Computed values

orthorhombic Fe5Ni4Si3 (Imm2), Imm2 order with 50% unlike pairs | r2SCAN meta-GGA | density of states within about 0.4 eV of the Fermi energy: 0.565 states/eV per atom | spin polarisation of the electronic states near the Fermi level: -28.65 % | highest spin magnetic moment among all atomic sites: 2.685 μ_B
trigonal Se8Sn3V (P-3m1) | rev-vdW-DF2 | formation energy: -0.38 eV atom⁻¹
Sn2STe (Amm2) | rev-vdW-DF2 | volume per atom: 28.2 A^3/atom
triclinic C10H12As2O8S2 (P-1) | HISS | calculated direct band gap: 2.055 eV